With r²SCAN+rVV10, we obtain for C6H14N4O2 (C2/c) an electrons per atom (filled shells, N 2p) of 4.0 and a band centre from the valence band top (filled shells, N 2p) of -5.02 eV.

With r2SCAN, we obtain for Tl2GeF6 (No. 164) a field gradient Vzz (Tl) of 3.19 ×10²¹ V/m², a field gradient's asymmetry (Tl) of 0.00, a field gradient Vzz (Ge) of 0.84 ×10²¹ V/m², a field gradient's asymmetry (Ge) of 0.00, a quadrupole coupling size (Ge) of 3.98 MHz and a highest NQR line (Ge) of 0.663 MHz.

With r2SCAN, we obtain for Mn4SbAs3 (No. 187) an elastic constant (C11) of 112 GPa, an elastic constant (C12) of 51.3 GPa, an elastic constant (C13) of 38.8 GPa, an elastic constant (C33) of 89.7 GPa and an elastic constant (C44) of 52.3 GPa.

With r2SCAN, we obtain for AgAl2 (No. 164) a nearest neighbours (Ag–Al) of 2.76 Å.

Calculations on AgZr2TeO8 (C2/m) with r2SCAN yield a bulk modulus of 190 GPa.

With r2SCAN, we obtain for CrIr2Zn (No. 123) an elastic constant (C11) of 428 GPa, an elastic constant (C12) of 90.8 GPa, an elastic constant (C13) of 199 GPa, an elastic constant (C33) of 278 GPa, an elastic constant (C44) of 145 GPa and an elastic constant (C66) of 107 GPa.

Calculations on Ba2Sc2P2O (No. 139) with r²SCAN+rVV10 yield an elastic constant (C11) of 137 GPa, an elastic constant (C12) of 31.7 GPa, an elastic constant (C13) of 11.1 GPa, an elastic constant (C33) of 29.9 GPa, an elastic constant (C44) of 10.7 GPa and an elastic constant (C66) of 53.8 GPa.

Calculations on Ba2Cu2RhF12 (No. 2) with r²SCAN+U yield a mean Bader basin volume (Ba) of 23.5 Å³, a mean Bader basin volume (Cu) of 8.6 Å³, a mean Bader basin volume (Rh) of 10.4 Å³ and a mean Bader basin volume (F) of 13.0 Å³.

With r²SCAN shifted to the HSE06 gap, we obtain for Tl3Ba2PaO6 (No. 12) a refractive index at long wavelengths of 2.28, an electronic permittivity of 5.18, a refractive index at 589 nm of 2.41, a birefringence at long wavelengths of 0.023, a birefringence at 589 nm of 0.034 and a Abbe number of 11.

Calculations on Na3Pa2ZrTe6 (No. 12) with r²SCAN+rVV10 yield a states at the Fermi level of 0.51 per eV per atom.

With r2SCAN, we obtain for Zr2IrCu (No. 26) a states at Fermi level with spin-orbit coupling of 0.64 per eV per atom and a cohesive energy with spin-orbit coupling of 5.96 eV/atom.

With r2SCAN, we obtain for SrCo2Al9 (No. 141) a formation energy of -0.3 eV per atom.